First-principles data

compound  space group  functional  remark  excess enthalpy over a mechanical mixture of I-4 ScGe2NbO8 and I-4 ScGe2TaO8 [meV per atom]
ordered ScGe2Ta0.5Nb0.5O8  C2  PBE  doubtful: it includes the strain energy of another functional's geometry  -0.017